Computed values

Crystal	Symmetry	Theory	Bulk modulus [GPa]
half-Heusler HfRhBi	-	r²SCAN	140
In4S4TeSe	C2/m	GGA-PBEsol	47